DFT results

SnSi2Ge3 (C222)
functional: GFN1-xTB (tight binding)
bulk modulus K: 74 GPa

Zn2SeS (P3m1), +2% uniaxial strain along [11-20], other dimensions held
functional: r²SCAN+D3(BJ)-ATM
remark: without LO-TO splitting
highest optical phonon frequency at Γ: 332 cm⁻¹